* clean W(110), surface W atom (bonded to 10 W, and to Cl and Hf of the adsorbate; 0.1 Å above the adsorbate-free surface's top heavy atom; one of 3 alike) beside intact adsorbed HfCl4, 0.88 nm⁻² coverage: PBEsol ΔSCF on r2SCAN+rVV10 geometries (remark: its lab check passed, but had no case like this) E$_{B}$(W 4f7/2) (E$_{F}$ = 0, calibrated to one experimental line) 31.33 eV, ΔBE(W 4f7/2) vs. the substrate peak -0.06 eV
* amorphous InGaZnO4, O atom (neighbours Ga at 1.85 Å (which has 4 O), Ga at 1.89 Å (4 O), Zn at 1.93 Å (4 O); 3.27 Å from the defect) at an O vacancy (charge +2; the missing O was bonded to 2 In and 1 Zn; nearest metals In at 2.2 Å, Ga at 2.4 Å, Zn at 2.7 Å, Ga at 3.0 Å and In at 3.0 Å): r2SCAN with a full core hole (remark: such values missed their lab check; a learned potential made the glass) change in oxygen K-edge X-ray absorption onset energy from that of the same atom without the defect -0.07 eV, O K-edge XAS centroid shift vs. the same atom in the defect-free structure 0.14 eV
* silicon (100)-(2×1) with a single hydrogen on each dimer atom, etch step (*Si)2(*SiH)SiF + HF(g) → (*Si)2SiF2 + *SiH2 (HF breaking the Si-Si dimer bond; biaxially strained by -2%), surface unit cell of 1.14 nm²: rev-vdW-DF2//r2SCAN+rVV10 (remark: not checked against measurements) adsorption energy of the reactant in the initial state, negative when bound -0.33 eV, reaction energy relative to the separated reactants -1.36 eV
* e + LuBr$_{2}$ → Br + LuBr+ + 2e (dissociative ionization, gas phase): B2GP-PLYP-D3(BJ)//ωB97X-D3(BJ) (remark: not checked against measurements) thermodynamic energy threshold E$_{thr}$ at 0 K 10.73 eV